DFT results

crystal & space group & case & method & remark & result \\
\hline
HNMe2 adsorbed on Si(100)-(2×1), with one Cl on each dimer atom & - & coverage 0.85 per nm², intact & rev-vdW-DF2//r²SCAN+rVV10 & not checked against measurements & adsorption energy (negative if bound) -0.24 eV \\
homogeneous gas-phase protolytic reaction between MoOCl$_{4}$ and HI producing MoOCl$_{3}$I and HCl & - & - & PBE0-D3(BJ)//ωB97X-D3(BJ) & the same calculation in ωB97M-V missed its lab check on activation energies & activation enthalpy at 298 K (from separated reactants, singlet path) 40.1 kJ/mol \\
amorphous TiO2 with 4.1 OH per nm² & - & reaction O-H* + Hf(NMe2)4 → O-Hf(NMe2)3* + HNMe2 (Hf(NMe2)4 = tetrakis(dimethylamido)hafnium) at a full inhibitor layer of butanethiol (bound by BuSH + OH* → C4H9S* + H2O; 2.7 per nm²), 1.46 nm² cell, gas at 10 Pa & transition-state theory on HSE06-D3(BJ)//r²SCAN+rVV10 & not checked against measurements; a lower path may exist; a surface atom is drawn up, over an unknown barrier; from a constrained structure, not a true saddle; one patch of a glass that a learned potential made; the top may be a constrained point on the way into the layer; with estimated vibrations & log10 of the net rate per site in s⁻¹, ignoring competing reactions (150 °C) -3.2; log10 of the net rate per site in s⁻¹, ignoring competing reactions (250 °C) -1.0; log10 of the net rate per site in s⁻¹, ignoring competing reactions (350 °C) -1.8 \\
short-circuited metal-insulator-metal stack (metal: Pt(111), insulator: wurtzite Al$_{0.67}$Sc$_{0.33}$N(0001)) & - & 8 cation planes thick, ordered alloy with zigzag chains of the rarer cation, fcc Pt strained to fit the film, abrupt single-domain model, with 1/3 N removed for each outermost cation at its top interface, polarized away from the top interface & r²SCAN+rVV10 & not checked against measurements & out-of-plane zero-field polarization of the structure in the film's middle (counted from the layered hexagonal structure) 109.7 μC/cm²; electric displacement field in the film's middle 111.4 μC/cm²; out-of-plane strain in the film's middle (relative to the bulk at the same in-plane lattice) 0.5 %; mean out-of-plane polar cation-anion offset in the bulk 0.50 Å \\
a-In–Ga–Zn–O with cation ratio In:Ga:Zn = 5:1:3 & - & H atom (of a hydroxyl; nearest O at 1.002 and 1.69 Å; its O has In at 2.09 Å (which has 6 O), In at 2.15 Å (6 O)) at interstitial H (charge +1; as a hydroxyl; nearest metals In at 2.5 Å, In at 2.5 Å, In at 3.0 Å, In at 3.0 Å and In at 3.0 Å) & HSE06 on r²SCAN geometries & such values missed their lab check, which had only other elements; a learned potential made the glass & quadrupole coupling C_Q of ²H 0.190 MHz; field-gradient asymmetry η 0.12 \\
reaction Ta((CH3)3CN)(N(CH3)2)3(NH)* → Ta((CH3)3CN)(HN(CH3)2)(N(CH3)2)2N* on N-terminated ε-TaN(10-11) & - & - & r²SCAN+rVV10//rev-vdW-DF2 & the same calculation in rev-vdW-DF2 missed its lab check & activation barrier from the adsorbed reactant 1.25 eV \\
monoclinic (P21/c) ZrO2 with La on 12.5% of the cation sites and compensating vacancies on 3.12% of the O sites & - & stress-free, one quasi-random Zr28La4O62 cell & HSE06 on r²SCAN+rVV10 geometries & not checked against measurements & calculated band gap (counting any defect levels) 5.11 eV \\
zinc-blende GaAs & - & N interstitial defect (N$_\text{i}$), charge 0, spin 1/2, about C2v symmetry, nucleus: As with 4 Ga at 2.47 to 2.56 Å, 3.88 Å from the atom with the most spin, mean of 2 alike & PBEsol on HSE06 geometries & - & quadrupole coupling eQVzz/h of ⁷⁵As 9.86 MHz; net spin on the atom (in its Voronoi cell) 0.012 electrons \\
the gas-phase reaction Zr(NMe2)3(OPh) → Zr(NMe2)3 + OPh & - & - & PBE0-D3(BJ) & not checked against measurements & bond dissociation enthalpy at 298 K 410.3 kJ/mol; reaction entropy at 298 K and 1 bar 165 J/(mol K) \\
cassiterite (SnO$_{2}$) & - & O vacancy (VO), charge +2, atom: O with 3 Sn at 2.02 to 2.21 Å, 2.5 Å from the defect & r²SCAN ΔSCF & such values missed their lab check & core-level O 1s binding-energy shift (relative to the perfect crystal) 1.26 eV; initial-state part of the O 1s shift (relative to the perfect crystal) 1.44 eV; final-state (screening) part of the O 1s shift (relative to the perfect crystal) -0.18 eV \\
the aqueous cleavage of the Si-O bond of Si(CH3)3-OSiH3 (a cluster model of a low-k organosilicate) by water (helped by H2SO4) & - & 3 further explicit waters, etchant at 1 mol/L, its parts already together, associative path & LC-ωPBE-D3(BJ)/SMD//B3LYP-D4 & this method missed its lab check & Gibbs energy of the reactant complex relative to the separated reactants (25 °C) 23.9 kJ/mol; Gibbs energy of the first transition state relative to the separated reactants (Si-O forms and H transfer, 25 °C) 91.4 kJ/mol; Gibbs energy of the intermediate relative to the separated reactants (adduct, 25 °C) 85.7 kJ/mol; Gibbs energy of the second transition state relative to the separated reactants (Si-O breaks and H transfer, 25 °C) 86.8 kJ/mol; Gibbs energy of the product complex relative to the separated reactants (25 °C) 35.4 kJ/mol \\
P21/c HfO$_{2}$ with 3.12% of the cations replaced by Ba, charge-balanced by O vacancies at 1.56% site concentration & - & clamped to the polar phase's (111) plane at 0% biaxial strain, in its own lowest orientation, one quasi-random Hf31BaO63 cell & r²SCAN+rVV10 & the monoclinic phase is strongly distorted & mean Bader charge of Ba 1.54 e; mean Bader charge of Hf 2.73 e; mean Bader charge of O -1.36 e \\
O vacancy near the SiO$_{2}$/Si$_{3}$N$_{4}$ interface & - & 1.5 Å into the amorphous SiO2 from interface 1, at a site bonded to 2 Si & HISS & one site in one model; includes a wider rearrangement of the stack; the carrier is trapped on other atoms nearby; not converged with the cell's size; the same calculation in HSE06 missed its lab check & effective correlation energy U (charge +1) -2.19 eV \\
W(001)/o-Hf$_{0.5}$Zr$_{0.5}$O$_{2}$/W(001) capacitor with an excess of 6.0 O/nm² & - & added O atom (bonded to 6 W at 1.96 to 2.52 Å; 3.0 Å into the electrode from the electrode's outer plane that the polarization points towards) at interstitial O (3.0 Å into the electrode from the electrode's outer plane that the polarization points towards) in a stack & r²SCAN & one small model of the interface; the stack has a lower, rebuilt form & Bader charge of O (ground state) -1.31 e \\
bare AlN(10-10) & - & C atom (in C2H5O; bonded to 3 H and C) of reacted EtOH (split into C2H5O (on Al) and H (on N)), coverage 1.08 per nm² & PBEsol ΔSCF on r²SCAN+rVV10 geometries & its lab check passed, but had no case like this; other products may be lower & core-level C 1s binding energy (from the vacuum level of the adsorbate-free surface, calibrated to one measured line) 289.74 eV \\
fluorinated m-HfO$_{2}$($\bar{1}$11) slab with 18.3 F atoms per nm² of surface & - & surface F atom (bonded to 2 Hf; 3.0 Å below the adsorbate-free surface's top heavy atom) beside intact adsorbed acetylacetone (enol), coverage 0.76 per nm² & r²SCAN on r²SCAN+rVV10 geometries & the surface is metastable, as it has a lower form; a bond of the surface opens & Bader charge of F (ground state) -0.76 e; Bader charge of F (with the core hole, counting its charge) -0.03 e \\
cyclo[CH2CH2CH2CHCH] adsorbed on Mo/Si-terminated tetragonal MoSi2(110) & - & - & r²SCAN+rVV10//rev-vdW-DF2 & the same calculation in rev-vdW-DF2 missed its lab check & adsorption energy (negative if bound) -1.33 eV; formation energy (against CH4(g) and H2(g)) 4.10 eV \\
non-crystalline Al$_{2}$O$_{3}$ with 7.2 surface OH groups per square nanometer & - & reaction O-H* + AlMe2(OiPr) → O-AlMe2* + iPrOH (AlMe2(OiPr) = isopropoxodimethylaluminium) at a full inhibitor layer of acetylacetone (enol) (bound by Hacac + OH* → C5H7O2* + H2O; 3.6 per nm²), 1.11 nm² cell, gas at 10 Pa & transition-state theory on ωB97M-V//r²SCAN+rVV10 & not checked against measurements; one patch of a glass that a learned potential made; the slab has a lower form; with estimated vibrations & log10 of the rate constant of the reaction from the adsorbed state in s⁻¹ (250 °C) -7.2 \\
reaction Ti(C6H6)2(g) + 6 AlH(CH3)2(g) → TiAl(s) + 5 Al(CH3)3(g) + 3/2 C6H6(g) & - & - & ωB97M(2) with measured sublimation enthalpies and rev-vdW-DF2's formation energy of the solid & the same calculation in ωB97M-V missed its lab check & reaction enthalpy at 298 K -4.47 eV \\
the gas-phase dissociation FeBr2(CO)2⁻ → FeBr(CO)2 + Br⁻ & - & - & ωB97M-V//ωB97X-D3(BJ) & not checked against measurements; a ground state's spin is unsure & dissociation energy at 0 K 2.10 eV \\
clean CoSi$_{2}$(111) with the surface stacking sequence Si/Co/Si & - & N atom (bonded to O and Co, and to Si and Co of the surface) of intact adsorbed Co(CO)3(NO), coverage 0.91 per nm² & RPBE ΔSCF on r²SCAN+rVV10 geometries & not checked against measurements; at best metastable, as a reacted form is lower & core-level N 1s binding-energy shift (relative to N bonded to O and Co in gaseous Co(CO)3(NO), after adding the adsorbate-free surface's work function) -4.55 eV \\
low-density non-crystalline InGaZnO$_{4}$ (mass density 5.24 g/cm³) & - & O atom (bonded to 1 In, 1 Ga and 2 Zn; 2.42 Å from the defect) at an O vacancy holding two H (charge 0; as two H on metals; the missing O was bonded to 2 Ga and 1 Zn; nearest metals Zn at 1.7 Å, Ga at 2.0 Å, Ga at 2.7 Å, Zn at 2.8 Å and Zn at 3.5 Å) & r²SCAN & not checked against measurements; a learned potential made the glass; includes a lasting rearrangement of the glass; with the core hole its sign may differ & initial-state O 1s binding-energy shift (relative to its element's mean in the defect-free film) 0.55 eV; initial-state O 1s binding-energy shift (relative to the same atom without the defect) 0.43 eV \\
amorphous In-Ga-Zn oxide (In:Ga:Zn = 10:1:1) & - & O atom (bonded to 3 In; 3.71 Å from the defect) at an O vacancy (charge 0; the missing O was bonded to 3 In; nearest metals In at 1.8 Å, In at 1.8 Å, In at 3.0 Å, In at 3.2 Å and In at 3.5 Å) & r²SCAN & not checked against measurements; a learned potential made the glass; with the core hole its sign may differ & initial-state O 1s binding-energy shift (relative to its element's mean in the defect-free film) -0.04 eV; initial-state O 1s binding-energy shift (relative to the same atom without the defect) -0.15 eV \\
trimethyl(pyrrolidino)silane adsorbed on diamond(100)-(2×1), with one H on each dimer atom & - & coverage 0.99 per nm², intact & r²SCAN+rVV10 & not checked against measurements & adsorption energy (negative if bound) -0.63 eV \\
P4mm PbZr$_{0.5}$Ti$_{0.5}$O$_{3}$(001) slab between two SrO-terminated SrNbO$_{3}$(001) electrodes held at the same potential & - & 17 cation planes thick, ending in (Zr,Ti)O2, ordered alloy, cubic perovskite SrNbO3 strained to fit the film, abrupt single-domain model & spin-polarized r²SCAN+rVV10 on geometries relaxed without spin & the same calculation in r2SCAN+rVV10 missed its lab check; sensitive to the k-mesh; carriers spilled into the film in r2SCAN+rVV10, so barriers and fields reflect a pinned band edge, not the interface; includes any change in the interface's bonding & change in the electron barrier on polarization switching (pointing away from the electrode minus toward it) 0.75 eV \\
gaseous MoEtCl & - & name: chloro(ethyl)molybdenum & r²SCAN-D4//ωB97X-D3(BJ) & not checked against measurements; an electronic state is unsure & anion vertical detachment energy (the anion is rearranged) 2.41 eV \\
tetragonal SrTiO$_{3}$ & I4/mcm, No. 140 & Sr vacancy (VSr), charge -1, spin 1/2, about C1 symmetry, nucleus: Sr with 12 O at 2.63 to 2.88 Å, 2.78 Å from the atom with the most spin & r²SCAN on HSE06 geometries & this charge is never the stable one; some of the distortion may be the host's own & quadrupole coupling eQVzz/h of ⁸⁷Sr 4.74 MHz; net spin on the atom (in its Voronoi cell) -0.003 electrons \\
reaction MoBr$_{4}$* + SiI$_{3}$* → MoBr$_{3}$* + SiBrI$_{3}$* on the Si-terminated Mo$_{3}$Si(110) surface & - & - & optB88-vdW//rev-vdW-DF2 & the same calculation in rev-vdW-DF2 missed its lab check & activation barrier from the separately adsorbed reactants 1.01 eV \\
Nb & Im$\bar{3}$m, No. 229 & H interstitial at the (112) CTB, after sliding sideways from the ideal structure & PBEsol on r²SCAN geometries & not checked against measurements; the reference site may not be converged & segregation energy (on the lowest site in the fault, negative if bound) 0.043 eV; segregation energy (on the lowest site near the fault, negative if bound) 0.027 eV \\
Ru(acac)2(CO)2 adsorbed on Ru(0001) precovered with 5.0 H per nm² & - & 1.59 nm² cell, acac: acetylacetonate & optB88-vdW//rev-vdW-DF2 & the same calculation in rev-vdW-DF2 missed its lab check on clean surfaces; the search may have missed a lower arrangement of the layer & adsorption energy (negative if bound) -2.65 eV; change in adsorption energy from the clean surface (positive if weaker) 0.12 eV \\
Σ7 (41-50) twin boundary in WC-type WC & - & - & GGA-PBEsol & not checked against measurements & work of separation 5.11 J/m² \\
Sc substituting for Al paired with O substituting for N at the 180° domain wall on (10$\bar{1}$0) in wurtzite AlN & - & the zigzag inversion boundary IDB*, charge +1, defect at (0.333, 0.667, 0) and (0.333, 0.667, -0.5) of the non-polar parent's cell, one defect per 93 Å² of wall, wall moving held flat & PBEsol on r²SCAN+rVV10 geometries & not checked against measurements; uncorrected for its images' field, which can attract the wall & barrier for the wall to step through the defect (easier direction) 2.961 eV; barrier for the wall to step through the defect (harder direction) 3.126 eV; highest overall climb for the wall to pass the defect (easier direction) 3.126 eV; highest overall climb for the wall to pass the defect (harder direction) 3.177 eV \\